Computed values

formula & system & method & remark & average interatomic distance in the bonds that stretch [angstrom] & interatomic force constant along the bond axis, from the Cartesian Hessian [eV/Å²] & contrib. of named motion to band [%] \\
\hline
α-cristobalite SiO$_2$(101) slab bearing 4.9 single silanols (≡Si-OH) per square nanometer of surface & band of the Si-O stretch of OH bonded to Si (mixed with the motion of the slab's own bonds; 5 modes per cell) at the reacting site after the step O-HfCl3* + Me2NNH2 → O-HfCl2(NHNMe2)* + HCl (earlier: HfCl4 binds at O-H and loses Cl as HCl), 1.6 nm² per periodic cell & r2SCAN+rVV10 & the product may have lower forms & 1.624 & 27.3 & 72 \\